Calculated properties

Within r2SCAN+rVV10, the reaction C6H11O* + H2 → C6H12O + H* at a full inhibitor layer of 3-hexyne (bound by hexyne + H* → C6H11*; 2.7 per nm²) on a-WO₃ with 4.1 OH/nm² (W native oxide model) (1.46 nm² supercell) (remark: this method missed its lab check on layers' densities and losses; one patch of a glass that a learned potential made) is found to have an activation barrier (from the adsorbed state) of 2.32 eV, a transition-state energy (relative to the separated reactants) of 2.26 eV, a reaction energy (from the separated reactants to the adsorbed products) of 1.16 eV, a reaction energy (from the separated reactants to the separated products) of 1.61 eV and a desorption energy of the gaseous product of 0.45 eV.
The reaction C4H9S* + H* → BuSH at a full inhibitor layer of butanethiol (bound by BuSH + NH2* → C4H9S* + NH3; 3.8 per nm²) on monoclinic HfO₂(001) (aminated, bridging NH₂: 3.8 nm⁻², bridging OH: 3.8 nm⁻²) (1.06 nm² supercell) was studied in rev-vdW-DF2//r2SCAN+rVV10 (remark: r2SCAN+rVV10 missed its lab check on layers' densities and losses; a lower path may exist; the slab has a lower form), where its activation barrier equals 0.97 eV.